At the r²SCAN level, Sc<sub>2</sub>O<sub>3</sub> (scandium oxide) (Pbca, orthorhombic) (biaxial ε<sub>∥</sub> = +2.4%, (100) plane) shows a strain energy per atom of 12.49 meV atom⁻¹ and a half-trace of the in-plane stress tensor (compression negative) of 7.029 GPa. At the GGA-PBEsol level, Rb<sub>2</sub>K<sub>2</sub>CdBi<sub>2</sub> (R-3m, rhombohedral) (biaxial ε<sub>∥</sub> = -1%, (10-10) plane) shows a strain energy per atom of 0.922 meV atom⁻¹ and a half-trace of the in-plane stress tensor (compression negative) of -0.263 GPa. At the r²SCAN level, ilmenite CdSnO3 (R-3) (-2.4% uniaxial strain along [1-100]) shows a strain energy per atom of 4.234 meV atom⁻¹ and a longitudinal stress in uniaxial tension (+) or compression (−) of -4.298 GPa. According to HSEsol, PbO<sub>2</sub> (lead dioxide) (I4<sub>1</sub>/amd, tetragonal) (biaxial ε<sub>∥</sub> = +3%, (100) plane) has a strain energy per atom of 17.93 meV atom⁻¹ and a half-trace of the in-plane stress tensor (compression negative) of 5.788 GPa.